1. BaSrMgAs2 [Cmc21], (100) surface, 4.5 Å film: HSE ionization potential (IP) 2.92 eV
2. KHoS$_2$ [R$\bar{3}$m, no. 166]: r²SCAN (remark: not the ground state) net magnetic moment μ 1.00 μB/atom